{"formula": "Zr2Hf3S8Te2", "sg": "Cm", "case": "atomically thin sheet, 1-layer slab", "xc": "rVV10", "heat of formation [eV atom⁻¹]": -1.42}
{"formula": "AgHS", "sg": "Aem2", "case": "atomically thin sheet, 1-layer slab", "xc": "r²SCAN+rVV10", "remark": "doubtful: it includes the strain energy of another functional's geometry", "heat of formation [eV atom⁻¹]": -0.11}
{"formula": "MgCuSTe", "sg": "Cc", "xc": "HSE", "remark": "doubtful: it includes the strain energy of another functional's geometry", "heat of formation [eV atom⁻¹]": -0.63}
{"formula": "Sc4PtNi3", "sg": "R-3m", "xc": "r²SCAN+rVV10", "remark": "doubtful: it includes the strain energy of another functional's geometry", "heat of formation [eV atom⁻¹]": -0.70}
{"formula": "BaAu2SnS4", "sg": "I222", "xc": "HSE", "heat of formation [eV atom⁻¹]": -0.85}
{"formula": "CoTiSi", "sg": "P21/m", "xc": "HSE", "remark": "doubtful: it includes the strain energy of another functional's geometry", "heat of formation [eV atom⁻¹]": -0.64}
{"formula": "InSb3S2Te4", "sg": "P1", "xc": "HSE06+D3(BJ)", "remark": "doubtful: it includes the strain energy of another functional's geometry", "heat of formation [eV atom⁻¹]": -0.16}
{"formula": "Cu3Ag2", "sg": "P4/mmm", "xc": "HSE", "remark": "doubtful: it includes the strain energy of another functional's geometry", "heat of formation [eV atom⁻¹]": 0.06}
{"formula": "Na3CuHg2Ge2S8", "sg": "C2", "xc": "HSE", "heat of formation [eV atom⁻¹]": -0.61}
{"formula": "ScFrSe2", "sg": "P63/mmc", "xc": "r²SCAN", "heat of formation [eV atom⁻¹]": -1.80}
{"formula": "Zr6Hf3N", "sg": "Cmc21", "xc": "r²SCAN+SOC", "heat of formation [eV atom⁻¹]": -0.42}
{"formula": "ZrMgSe2", "sg": "P63/mmc", "xc": "SevenNet-l3i5+D3(BJ) (machine-learned potential)", "heat of formation [eV atom⁻¹]": -1.26}
{"formula": "BaSi4O9", "sg": "P-6c2", "xc": "SevenNet-0 (machine-learned potential)", "heat of formation [eV atom⁻¹]": -2.88}
{"formula": "Fe3C-type Pt3Si", "xc": "BEEF-vdW", "remark": "doubtful: it includes the strain energy of another functional's geometry", "heat of formation [eV atom⁻¹]": -0.48, "observed": "Pt3Si (phase not stated): formation enthalpy = -211 kJ/mol (298 K)"}
{"formula": "WBa2O5", "sg": "Pnma", "xc": "BEEF-vdW", "remark": "doubtful: it includes the strain energy of another functional's geometry", "heat of formation [eV atom⁻¹]": -2.78}
{"formula": "TaNb3Cr8", "sg": "P-4m2", "xc": "LAK", "remark": "doubtful: it includes the strain energy of another functional's geometry", "heat of formation [eV atom⁻¹]": 0.35}
{"formula": "NiSe6F2", "sg": "C2/m", "xc": "BEEF-vdW", "remark": "doubtful: it includes the strain energy of another functional's geometry", "heat of formation [eV atom⁻¹]": -0.49}
{"formula": "Co2Ru3Mo2", "sg": "P3m1", "xc": "BLYP", "remark": "doubtful: it includes the strain energy of another functional's geometry", "heat of formation [eV atom⁻¹]": 0.19}
{"formula": "Mn3GeC", "sg": "I4/mcm", "xc": "r²SCAN", "remark": "doubtful", "heat of formation [eV atom⁻¹]": -0.11}
{"formula": "Nb3KRb2O9", "sg": "P3m1", "xc": "AM05", "heat of formation [eV atom⁻¹]": -2.57}
{"formula": "TcSrO3", "sg": "C2/m", "xc": "DFT-LDA", "remark": "doubtful: it includes the strain energy of another functional's geometry", "heat of formation [eV atom⁻¹]": -2.48}
{"formula": "Ga2NiIr2Ti3Si", "sg": "Amm2", "xc": "GGA-PBEsol", "heat of formation [eV atom⁻¹]": -0.81}
{"formula": "W2Nb2CN3", "sg": "P3m1", "xc": "GGA-PBEsol", "heat of formation [eV atom⁻¹]": -0.79}
{"formula": "Ba4SiGe", "sg": "R-3m", "xc": "OFR2", "remark": "doubtful: it includes the strain energy of another functional's geometry", "heat of formation [eV atom⁻¹]": -0.46}
{"formula": "Al2Ag3Cu3Ni2", "sg": "Pm", "xc": "DFT-LDA", "remark": "doubtful: it includes the strain energy of another functional's geometry", "heat of formation [eV atom⁻¹]": 0.09}
{"formula": "ZrHfN2O", "sg": "I4mm", "xc": "TM", "remark": "doubtful: it includes the strain energy of another functional's geometry", "heat of formation [eV atom⁻¹]": -2.16}
{"formula": "Mg2SeI2", "sg": "R-3m", "case": "atomically thin sheet, 1-layer slab", "xc": "r²SCAN+rVV10", "remark": "doubtful: it includes the strain energy of another functional's geometry", "heat of formation [eV atom⁻¹]": -1.42}
{"formula": "Pt3TeS2Se3", "sg": "Cm", "case": "atomically thin sheet, 1-layer slab", "xc": "PET-MAD-S 1.6 (machine-learned potential)", "remark": "doubtful: it includes the strain energy of another functional's geometry", "heat of formation [eV atom⁻¹]": -0.42}
{"formula": "PZT 75/25", "sg": "Cm", "xc": "HSE", "heat of formation [eV atom⁻¹]": -2.49}
{"formula": "SrZn2InGa", "sg": "I4mm", "xc": "r²SCAN", "heat of formation [eV atom⁻¹]": -0.37}
{"formula": "CuCs5As2", "sg": "R-3m", "xc": "HSE", "remark": "doubtful: it includes the strain energy of another functional's geometry", "heat of formation [eV atom⁻¹]": -0.34}
{"formula": "In3Yb", "sg": "Pm-3m", "xc": "HSE", "remark": "doubtful: it includes the strain energy of another functional's geometry", "heat of formation [eV atom⁻¹]": -0.36}